Simulation summary

formula, space group, system, functional, result
tetragonal Rh₄VNb₃, I4/mmm, -, r²SCAN, volume per atom 15.1 Å³ per atom
Cs2SrZn2S4, C2/m, -, evGW@r2SCAN, calculated minimum direct band gap 4.575 eV
Ca2IrGaO6, C2/m, +0.75% biaxial strain in the (010) plane, r²SCAN, largest Ir–ligand distance in the first coordination shell 1.994 angstrom; (010) out-of-plane strain -0.718 %
rhombohedral SnMo₂B, R3m, -, r²SCAN, crystal density 8.927 g/cm³; ⟨dNN⟩ 2.354 angstrom; length of lattice vector a 3.197 angstrom; unit cell dimension c 20.26 angstrom; average distance from the B site to its 6 nearest neighbors 2.188 angstrom